## substrate-free ZrO2 film with a thickness of 3 cation layers, cut parallel to the (001) plane of the polar Pca21 crystal, polar axis c, bare
HSE06 on r²SCAN+rVV10 geometries results
remark: not checked against measurements
relative energy of the parent bulk polymorph, referenced to bulk monoclinic P21/c: 62.7 meV per cation